First-principles data

## 0.463 at.% P-substituted Ge (Fd-3m, impurity density 2.0×10²⁰ cm⁻³), periodic dopants in charge state q = 0, undoped lattice parameters from r2SCAN, w/o SOC, CB edge taken as E_c(L)
LAK on r2SCAN geometries results
remark: the same calculation in HSE06 missed its lab check
calculated doped-minus-undoped band gap difference using the host-like band edges: -0.019 eV

## α-quartz SiO2 [P3221], Al on Si's site next to N on O's site, charge 0, spin 1, about C1 symmetry, nucleus: Al with 3 O at 1.69 to 1.70 Å and 1 N at 1.93 Å, part of the defect, 1.93 Å from the atom with the most spin
DD-PBE0 on HSE06 geometries results
aluminum-27 nuclear quadrupole coupling eQV_zz/h: 17.0 MHz
∫(ρ↑ − ρ↓) dV over the atom's Voronoi cell: -0.003 electrons

## reaction 12 Al(CH3)2Cl(g) + ScI3(g) → Al3Sc(s) + 6 Al(CH3)Cl2(g) + 3 AlI(g) + 18 CH3(g)
rev-vdW-DF2 results
remark: this method missed its lab check, putting depositions too far uphill
reaction energy (electronic): 36.93 eV
free energy of reaction, ΔG_r, at 200 °C and a partial pressure of 1 bar for each gas: 26.74 eV
free energy of reaction, ΔG_r, at 300 °C and a partial pressure of 1 bar for each gas: 24.96 eV
free energy of reaction, ΔG_r, at 400 °C and a partial pressure of 1 bar for each gas: 23.20 eV

## tetragonal (P42/nmc) Hf0.5Zr0.5O2 with Ca on 3.12% of the cation sites and compensating vacancies on 1.56% of the O sites, clamped to the polar phase's (111) plane at -3% biaxial strain, in its own lowest orientation, one quasi-random Zr16Hf15CaO63 cell
DFT (LDA) results
remark: not checked against measurements; the tetragonal cell is distorted, and is tetragonal only on average
calculated bandgap energy (counting any defect levels): 3.52 eV

## aqueous cleavage of the Si-O bond of Si(OH)-O at a corner of the prism Si6O9, on the edge between its two triangles, whose other corners bear H (a cluster model of SiO2) by water, in neat water with 3 additional explicit waters, associative route
ωB97M-V/SMD//B3LYP-D4 results
remark: this method missed its lab check
electronic energy of the product complex relative to the isolated reactants: -37.8 kJ mol⁻¹

## beta-Ga2O3 [C2/m], Ca on Ga's site, in its lowest form at each charge
DD-r2SCAN results
remark: not checked against measurements
relaxation volume ΔV_rel of the -1 charge state, Fermi energy at the valence band edge: 12.5 Å^3
V_rel (q = -1, E_F = CBM): 5.4 Å^3
strain derivative of the defect formation energy, dE_f/dε, for biaxial tension in the (001) plane, q = -1, E_F at the VBM: -248 meV/%
strain derivative of the defect formation energy under uniaxial tension along [100], charge state -1, Fermi level at the VBM: -52 meV/%

## gas-phase reaction MgCp2(py) → MgCp2 + pyridine, py: pyridine
ωB97M-V//PBE0-D3(BJ) results
remark: not checked against measurements
BDE at 298 K: 39.4 kJ mol⁻¹
Δ_rG (298 K, 1 bar): -4 kJ mol⁻¹
Δ_rG (500 K, 1 bar): -36 kJ mol⁻¹
Δ_rG (700 K, 1 bar): -67 kJ mol⁻¹

## reaction GeCl2(CO)(g) → GeCl(CO)(g) + Cl(g)
B2GP-PLYP-D3(BJ)//ωB97X-D3(BJ) results
remark: not checked against measurements
bond strength (BDE, 0 K): 3.77 eV

## gas-phase electron-impact dissociative ionization e + InF(NH2)2 → In(NH2)2⁺ + F + 2e
PBE0-D3(BJ)//ωB97X-D3(BJ) results
remark: not checked against measurements
thermochemical threshold at 0 K: 11.38 eV

## Hf0.5Zr0.5O2 in the polar orthorhombic Pca2_1 phase, (101)-oriented film at -2% biaxial strain, single Hf16Zr16O64 special quasirandom structure
r2SCAN+rVV10 results
mean net Bader charge of Hf: 2.72 e
mean net Bader charge of Zr: 2.69 e
mean net Bader charge of O: -1.35 e

## gaseous MnOF⁺, cation of: fluorooxomanganese
ωB97M-V//ωB97X-D3(BJ) results
remark: spin-contaminated
lowest-energy spin multiplicity: 4

## CH3CHCH3* -> CH3CHCH2* + H* on γ-TiAl(110) with Al termination
r2SCAN+rVV10//rev-vdW-DF2 results
remark: the same calculation in rev-vdW-DF2 missed its lab check; the slab's lower magnetic state isn't used
transition-state energy relative to the adsorbed reactant: 0.97 eV

## the gas-phase dissociative electron attachment e⁻ + Sn(CF3) → Sn⁻ + CF3
ωB97M-V//ωB97X-D3(BJ) results
remark: not checked against measurements
thermochemical threshold at 0 K: 1.25 eV

## amorphous Al2O3 with 7.2 OH per nm², Mo(CO)6 adsorbed on a full inhibitor layer of bis(dimethylamino)dimethylsilane (bound by SiMe2(NMe2)2 + H* → SiC4H12N* + C2H7N; 1.8 per nm²), 1.11 nm² cell
rev-vdW-DF2//r2SCAN+rVV10 results
remark: not checked against measurements; one patch of a glass that a learned potential made; the slab has a lower form
ΔE_ads for the molecularly adsorbed state (negative = stable): -0.43 eV

## a shorted capacitor of tetragonal (P4mm) BaTiO3 (001) between V(001) electrodes, 17 cation planes thick, ending in BaO, bcc V strained to fit the film, abrupt single-domain model, polarity named as it started, planes counted from the interface that the polarization points away from
r2SCAN+rVV10 results
remark: not checked against measurements; the electrode is strained by up to 5.9%; the film lost most of its polarization as it relaxed
mean Bader charge per cation in cation plane 7: 1.56 e
mean Bader charge per cation in cation plane 8: 2.26 e
mean Bader charge per cation in cation plane 9: 1.55 e
mean Bader charge per cation in cation plane 10: 2.25 e
mean Bader charge per cation in cation plane 11: 1.55 e
mean Bader charge per cation in cation plane 12: 2.25 e

## polar orthorhombic (Pca21) ZrO2 with Y on 6.25% of the cation sites and compensating vacancies on 1.56% of the O sites, (111) film, 0% biaxial strain, Zr30Y2O63 SQS cell, single domain, axis 1 = long axis, axis 3 ∥ P (fluorite reference)
DFT-PBEsol results
remark: not checked against measurements
C44: 76 GPa
C55: 72 GPa
C66: 106 GPa

## Al8Mo3 [C2/m], 0.2 at.% excess Mo, cell with β = 101°
PBEsol + dilute-defect thermodynamics results
remark: the same calculation in r2SCAN missed its lab check on diffusion in compounds; a lower path may exist
effective activation energy for Mo vacancy-mediated diffusion along the a axis at 300 °C (formation + migration): 7.11 eV
E_a = E_f + E_m for diffusion along [100] mediated by Al antisite-vacancy pairs at 300 °C, effective value: 11.49 eV
E_a = E_f + E_m for diffusion along [100] mediated by Mo antisite-vacancy pairs at 300 °C, effective value: 2.84 eV
effective diffusion activation energy parallel to a at 300 °C, divacancy mechanism, including formation and migration terms: 7.52 eV
effective diffusion activation energy E_a at 300 °C, Mo self-interstitial mechanism, a direction, sum of formation and migration energies: 4.92 eV

## a free-standing (112) film of 8 cation layers cut from tetragonal (P42/nmc) Hf0.5Zr0.5O2, indexed on a 3.6 × 3.6 × 5.2 Å cell, Hf and Zr in alternate planes, with 3 NH3 taken up on each face per 37 Å² cell
PBEsol on r2SCAN+rVV10 geometries results
remark: not checked against measurements; it may have no barrier to the lower form; some molecules are loosely bound and turn easily; sensitive to the arrangement of H; only metastable
absolute vacuum-level difference between the two surfaces: 0.02 eV

## chlorinated (-111)-oriented slab of monoclinic HfO2 with 9.2 × 10¹⁴ chlorine atoms per cm², reaction Hf(tfac)2* + 2 Cl* → Hf vacancy + HfCl2(tfac)2(g) (tfac = trifluoroacetylacetonate) at a top Hf atom (originally bonded to 4 O and 3 Cl), 1.31 nm^2 surface supercell
HSE06-D3(BJ)//r2SCAN+rVV10 results
remark: not checked against measurements; includes the strain of a crowded layer; may include a rearrangement of the surface
etch product desorption energy: 2.27 eV

## Mo(110)-(2×1)-O (θ = 1/2, 3-fold hollow sites), C atom (in C2H5Zn; bonded to 2 H, C and Zn) of reacted ZnEt2 (split into C2H5Zn (on Mo) and C2H5 (on Mo)), adsorbate coverage of 0.89 per nm²
r2SCAN on r2SCAN+rVV10 geometries results
remark: other products may be lower
ground-state partial charge on C from Bader analysis: -0.29 e
final-state partial charge on C from Bader analysis, including the charge of the core hole: -1.12 e
number of electrons gained by the adsorbate on core-hole formation from Bader analysis, which overestimates the charge transfer: 0.65

## clean Cu(111) surface, reaction [C4H9S]* + Hf(NMe2)4 → NMe2* + [C4H9S]Hf(NMe2)3 (Hf(NMe2)4 = tetrakis(dimethylamido)hafnium) at a full inhibitor layer of butanethiol (bound by BuSH → C4H9S* + ½ H2; 6.1 per nm²), 10 Pa gas pressure, 1.48 nm² cell
transition-state theory on r2SCAN+rVV10 results
remark: not checked against measurements; a surface atom is drawn up, over an unknown barrier; an inhibitor lifts off the surface, over an unknown barrier; from a constrained structure, not a true saddle; includes a rearrangement of the surface; the final products' energy is unknown; the top may be a constrained point on the way into the layer; with estimated vibrations
log10 of the net rate per site in s⁻¹ at 150 °C, for this reaction in the absence of competing ones: -42.2
log10 of the net rate per site in s⁻¹ at 250 °C, for this reaction in the absence of competing ones: -35.2
log10 of the net rate per site in s⁻¹ at 350 °C, for this reaction in the absence of competing ones: -30.4

## clean W(110) surface, reaction Hf(NMe2)4 → Hf(NMe2)3* + NMe2* (Hf(NMe2)4 = tetrakis(dimethylamido)hafnium) at a full inhibitor layer of 1,3-dimethylimidazol-2-ylidene (bound by IMe → C5H7N2* + ½ H2; 3.4 per nm²), less one molecule per cell,, simulation cell cross-section 1.48 nm²
r2SCAN+rVV10 results
remark: not checked against measurements
TS energy relative to separated reactants: 0.88 eV
activation energy from the adsorbed state: 1.91 eV
TS energy on the inhibited surface relative to that on the uninhibited surface, each at its best site: 4.46 eV
ΔE_r for forming the adsorbed products from the non-interacting reactants: 0.59 eV

## one Ru atom on suspended single-layer 1H-WSe2 with two vertically aligned Se vacancies, one per face
rev-vdW-DF2 on r2SCAN+rVV10 geometries results
remark: not checked against measurements; leaving the opening costs more
through-sheet diffusion barrier from where the atom lands: 1.69 eV

## solid Al(C14H26N3)(Et)2 (C14H26N3 has SMILES CC(C)(C)NCc1ccc(CNC(C)(C)C)[n-]1), molecular crystal, space group P21/c, 4 formula units per primitive cell
rev-vdW-DF2 results
remark: this method missed its lab check on differences between like compounds; the molecule's bonding changes as it leaves the crystal; this functional's sublimation energies depend on the pseudopotentials
electronic sublimation energy (no vibrational corrections): 150.0 kJ mol⁻¹
ΔH_sub(298 K) estimated as ΔE_static − 2RT: 145.1 kJ mol⁻¹
E(unrelaxed isolated molecule) − E(crystal per molecule): 163.0 kJ mol⁻¹
ΔE_relax (isolated molecule, crystal geometry → optimized geometry): -13.0 kJ mol⁻¹